Task: estimate the WC result for WAu in No. 221 (remark: doubtful: it includes the strain energy of another functional's geometry).
Answer: ΔE_mix vs. Im-3m W and Im-3m Au 754.0 meV/atom